DFT results

Zn2SnO4 (P4122) with F replacing 3.12% of the O atoms, i.e. 1.5×10²¹ F atoms per cm³, periodic array of neutral dopants, site beside 3 Zn and 1 Sn, at the undoped r2SCAN lattice, site symmetry 1, no spin-orbit coupling / HSE06 on r²SCAN geometries (remark: not checked against measurements; another form is close in energy, and other methods may prefer it) / dopant scattering strength for electrons 1.69 eV from the band edge at scattering vector 0.81 Å⁻¹, as rms matrix element times cell volume: 16 eV Å³
InGaZnO4 (R3m) with Tl on 6.25% of the Ga sites (7.7×10²⁰ cm⁻³), crystal with Ga and Zn in separate layers, periodic array of neutral dopants, at the undoped r2SCAN lattice, no spin-orbit coupling / LAK on r²SCAN geometries (remark: not checked against measurements) / dopant scattering strength for electrons 1.09 eV from the band edge at scattering vector 0.60 Å⁻¹, as rms matrix element times cell volume: 220 eV Å³